DFT results

Formula & Symmetry & Functional & Result \\
\hline
Pt3Rh2La & Cmmm & r2SCAN & λ_e-ph 0.429; electron mean free path at 300 K 5.572 nm \\
tetragonal LaSeF & - & PET-MAD-S 1.6 (machine-learned potential) & ΔE_f -3.36 eV/atom \\